Calculated properties

Calculations on Al2ScInO6 (space group Cm, monoclinic) with PBEsol yield an average volume per atom of 10 Å³ per atom.